DFT-r2SCAN predicts that Pt4Zn3Al [I4/mmm] has a phonon-limited resistivity along the most conductive direction at room temperature of 2.78 μΩ-cm, a maximum-to-minimum directional resistivity ratio of 1.80, a r2SCAN electron-phonon resistivity at 77 K in the Ziman approximation of 0.72 μΩ-cm, a temperature coefficient of resistivity (TCR) due to electron-phonon scattering at room temperature, calculated with r2SCAN of 0.36 % per K, a Drude momentum relaxation time at room temperature calculated with r²SCAN of 24.6 fs and an intraband plasma energy at the r2SCAN level of 7.11 eV. DFT-PBEsol gives MgCu2-type BaPt2 a phonon-limited resistivity along the most conductive direction at room temperature of 25.48 μΩ-cm, a maximum-to-minimum directional resistivity ratio of 1.00 and a line resistivity at 8 nm linewidth and 300 K (square cross-section) of 49.4 μΩ-cm. DFT-PBEsol gives tetragonal ThPa3Co4Sn4 [I-42m] a phonon-limited resistivity along the most conductive direction at room temperature of 184.25 μΩ-cm, a maximum-to-minimum directional resistivity ratio of 1.10, a ρph(77 K) from Ziman's resistivity formula of 41.33 μΩ-cm, a temperature coefficient of the phonon-limited resistivity at room temperature of 0.342 % per K, a Drude transport lifetime τtr at room temperature of 7.1 fs and a DFT-PBEsol intraband plasma frequency of 1.90 eV. DFT-r2SCAN gives tetragonal NaCaNi2N2 [P-4m2] a phonon-limited resistivity along the most conductive direction at room temperature of 2.30 μΩ-cm, a maximum-to-minimum directional resistivity ratio of 131.76, a r2SCAN electron-phonon resistivity at 77 K in the Ziman approximation of 0.26 μΩ-cm, a temperature coefficient of resistivity (TCR) due to electron-phonon scattering at room temperature, calculated with r2SCAN of 0.48 % per K, a Drude momentum relaxation time at room temperature calculated with r²SCAN of 68.1 fs and an intraband plasma energy at the r2SCAN level of 4.57 eV. DFT-r2SCAN gives hexagonal IrSb [P6_3/mmc] a phonon-limited resistivity along the most conductive direction at room temperature of 20.47 μΩ-cm, a maximum-to-minimum directional resistivity ratio of 1.43, a r2SCAN electron-phonon resistivity at 77 K in the Ziman approximation of 4.98 μΩ-cm, a temperature coefficient of resistivity (TCR) due to electron-phonon scattering at room temperature, calculated with r2SCAN of 0.342 % per K, a Drude momentum relaxation time at room temperature calculated with r²SCAN of 4.7 fs and an intraband plasma energy at the r2SCAN level of 6.73 eV. DFT-PBEsol predicts that cubic Li2AuAl [F-43m] has a phonon-limited resistivity along the most conductive direction at room temperature of 6.61 μΩ-cm, a maximum-to-minimum directional resistivity ratio of 1.00, a ρph(77 K) from Ziman's resistivity formula of 0.92 μΩ-cm, a temperature coefficient of the phonon-limited resistivity at room temperature of 0.39 % per K, a Drude transport lifetime τtr at room temperature of 12.4 fs and a DFT-PBEsol intraband plasma frequency of 7.74 eV. DFT-PBEsol gives tetragonal ZrTaCN [P4/mmm] a phonon-limited resistivity along the most conductive direction at room temperature of 15.45 μΩ-cm, a maximum-to-minimum directional resistivity ratio of 1.02, a ρph(77 K) from Ziman's resistivity formula of 1.97 μΩ-cm, a temperature coefficient of the phonon-limited resistivity at room temperature of 0.42 % per K, a Drude transport lifetime τtr at room temperature of 5.1 fs and a DFT-PBEsol intraband plasma frequency of 7.84 eV. DFT-r2SCAN predicts that orthorhombic Li2Pt2H3 [Pmmm] has a phonon-limited resistivity along the most conductive direction at room temperature of 2.13 μΩ-cm, a maximum-to-minimum directional resistivity ratio of 2.56, a r2SCAN electron-phonon resistivity at 77 K in the Ziman approximation of 0.36 μΩ-cm, a temperature coefficient of resistivity (TCR) due to electron-phonon scattering at room temperature, calculated with r2SCAN of 0.527 % per K, a Drude momentum relaxation time at room temperature calculated with r²SCAN of 21.6 fs and an intraband plasma energy at the r2SCAN level of 8.08 eV. DFT-r2SCAN predicts that hexagonal Mg2InN [P6_3/mmc] has a phonon-limited resistivity along the most conductive direction at room temperature of 29.70 μΩ-cm, a maximum-to-minimum directional resistivity ratio of 7.16, a r2SCAN electron-phonon resistivity at 77 K in the Ziman approximation of 9.09 μΩ-cm, a temperature coefficient of resistivity (TCR) due to electron-phonon scattering at room temperature, calculated with r2SCAN of 0.348 % per K, a Drude momentum relaxation time at room temperature calculated with r²SCAN of 4.9 fs and an intraband plasma energy at the r2SCAN level of 4.88 eV. DFT-r2SCAN gives tetragonal RaAl4 [I4/mmm] a phonon-limited resistivity along the most conductive direction at room temperature of 18.70 μΩ-cm, a maximum-to-minimum directional resistivity ratio of 4.18, a r2SCAN electron-phonon resistivity at 77 K in the Ziman approximation of 3.89 μΩ-cm, a temperature coefficient of resistivity (TCR) due to electron-phonon scattering at room temperature, calculated with r2SCAN of 0.369 % per K, a Drude momentum relaxation time at room temperature calculated with r²SCAN of 14.2 fs and an intraband plasma energy at the r2SCAN level of 3.70 eV. DFT-PBEsol gives CsAu2Ga [R-3m] a phonon-limited resistivity along the most conductive direction at room temperature of 35.16 μΩ-cm, a maximum-to-minimum directional resistivity ratio of 26.19, a ρph(77 K) from Ziman's resistivity formula of 12.46 μΩ-cm, a temperature coefficient of the phonon-limited resistivity at room temperature of 0.34 % per K, a Drude transport lifetime τtr at room temperature of 3.5 fs and a DFT-PBEsol intraband plasma frequency of 5.20 eV. DFT-PBEsol predicts that tetragonal LiPt2In [I4/mmm] has a phonon-limited resistivity along the most conductive direction at room temperature of 3.14 μΩ-cm, a maximum-to-minimum directional resistivity ratio of 1.58, a ρph(77 K) from Ziman's resistivity formula of 0.78 μΩ-cm, a temperature coefficient of the phonon-limited resistivity at room temperature of 0.357 % per K, a Drude transport lifetime τtr at room temperature of 23.1 fs and a DFT-PBEsol intraband plasma frequency of 7.14 eV. DFT-PBEsol gives ScRh2In [Fm-3m] a phonon-limited resistivity along the most conductive direction at room temperature of 9.02 μΩ-cm, a maximum-to-minimum directional resistivity ratio of 1.00, a ρph(77 K) from Ziman's resistivity formula of 1.36 μΩ-cm, a temperature coefficient of the phonon-limited resistivity at room temperature of 0.36 % per K, a Drude transport lifetime τtr at room temperature of 57.3 fs and a DFT-PBEsol intraband plasma frequency of 3.08 eV. DFT-PBEsol gives tetragonal ZrIn [P4/mmm] a phonon-limited resistivity along the most conductive direction at room temperature of 12.87 μΩ-cm, a maximum-to-minimum directional resistivity ratio of 2.52, a ρph(77 K) from Ziman's resistivity formula of 2.79 μΩ-cm, a temperature coefficient of the phonon-limited resistivity at room temperature of 0.35 % per K, a Drude transport lifetime τtr at room temperature of 12.1 fs and a DFT-PBEsol intraband plasma frequency of 5.02 eV. DFT-r2SCAN predicts that Sc2NH2 [P-3m1] has a phonon-limited resistivity along the most conductive direction at room temperature of 23.26 μΩ-cm, a maximum-to-minimum directional resistivity ratio of 1.16, a r2SCAN electron-phonon resistivity at 77 K in the Ziman approximation of 1.39 μΩ-cm, a temperature coefficient of resistivity (TCR) due to electron-phonon scattering at room temperature, calculated with r2SCAN of 0.468 % per K, a Drude momentum relaxation time at room temperature calculated with r²SCAN of 12.6 fs and an intraband plasma energy at the r2SCAN level of 3.90 eV. DFT-r2SCAN predicts that Ba2N [R-3m] has a phonon-limited resistivity along the most conductive direction at room temperature of 48.78 μΩ-cm. DFT-r2SCAN predicts that tetragonal NiRhAs [P4/nmm] has a phonon-limited resistivity along the most conductive direction at room temperature of 12.26 μΩ-cm. DFT-r2SCAN gives hexagonal RaSn3 [P6_3/mmc] a phonon-limited resistivity along the most conductive direction at room temperature of 22.08 μΩ-cm, a maximum-to-minimum directional resistivity ratio of 7.05, a r2SCAN electron-phonon resistivity at 77 K in the Ziman approximation of 11.94 μΩ-cm, a temperature coefficient of resistivity (TCR) due to electron-phonon scattering at room temperature, calculated with r2SCAN of 0.339 % per K, a Drude momentum relaxation time at room temperature calculated with r²SCAN of 3.6 fs and an intraband plasma energy at the r2SCAN level of 5.13 eV. DFT-PBEsol predicts that tetragonal calcium nickel nitride [P4/mmm] has a phonon-limited resistivity along the most conductive direction at room temperature of 1.33 μΩ-cm, a maximum-to-minimum directional resistivity ratio of 21.98, a ρph(77 K) from Ziman's resistivity formula of 0.32 μΩ-cm, a temperature coefficient of the phonon-limited resistivity at room temperature of 0.44 % per K, a Drude transport lifetime τtr at room temperature of 60.9 fs and a DFT-PBEsol intraband plasma frequency of 4.69 eV. DFT-PBEsol gives rhombohedral Hf4N3 [R-3m] a phonon-limited resistivity along the most conductive direction at room temperature of 30.04 μΩ-cm, a maximum-to-minimum directional resistivity ratio of 1.52, a ρph(77 K) from Ziman's resistivity formula of 4.75 μΩ-cm, a temperature coefficient of the phonon-limited resistivity at room temperature of 0.42 % per K, a Drude transport lifetime τtr at room temperature of 8.2 fs and a DFT-PBEsol intraband plasma frequency of 3.91 eV. DFT-r2SCAN predicts that gamma-TiCu has a phonon-limited resistivity along the most conductive direction at room temperature of 16.35 μΩ-cm, a maximum-to-minimum directional resistivity ratio of 1.56, a r2SCAN electron-phonon resistivity at 77 K in the Ziman approximation of 2.31 μΩ-cm, a temperature coefficient of resistivity (TCR) due to electron-phonon scattering at room temperature, calculated with r2SCAN of 0.38 % per K, a Drude momentum relaxation time at room temperature calculated with r²SCAN of 14.1 fs and an intraband plasma energy at the r2SCAN level of 4.32 eV. DFT-PBEsol gives trigonal RbSrAu2Sb2 [P-3m1] a phonon-limited resistivity along the most conductive direction at room temperature of 14.23 μΩ-cm, a maximum-to-minimum directional resistivity ratio of 775.05, a ρph(77 K) from Ziman's resistivity formula of 4.41 μΩ-cm, a temperature coefficient of the phonon-limited resistivity at room temperature of 0.345 % per K, a Drude transport lifetime τtr at room temperature of 19.1 fs and a DFT-PBEsol intraband plasma frequency of 3.46 eV. DFT-PBEsol predicts that rhombohedral Ba2CuPdF2 [R3m] has a phonon-limited resistivity along the most conductive direction at room temperature of 13.11 μΩ-cm, a maximum-to-minimum directional resistivity ratio of 21.71 and a line resistivity at 8 nm linewidth and 300 K (square cross-section) of 25.6 μΩ-cm. DFT-PBEsol predicts that tetragonal TaMo2 [I4/mmm] has a phonon-limited resistivity along the most conductive direction at room temperature of 3.71 μΩ-cm, a maximum-to-minimum directional resistivity ratio of 1.19 and a line resistivity at 8 nm linewidth and 300 K (square cross-section) of 15.3 μΩ-cm.